{"compound": "LiAlSe2", "space_group": "R3m", "method": "r2SCAN", "hole effective mass (harmonic mean over directions) [m0]": 0.736}